Simulation summary

compound; system; functional; remark; core-level Al 2p3/2 binding-energy shift (relative to the substrate's own line) [eV]
amorphous Al2O3 bearing 7.2 OH groups per square nanometer; "surface Al atom (bonded to 4 O; 3.0 Å below the adsorbate-free surface's top heavy atom) beside reacted ZrCp(NMe2)3 (turned into C11H24N3Zr (with H from the slab, on O)), surface coverage 0.45 nm⁻²"; PBEsol ΔSCF on r2SCAN+rVV10 geometries; "its lab check passed, but had no case like this; one small patch, and a learned potential made the glass; the surface is metastable, as it has a lower form; other products may be lower"; 0.22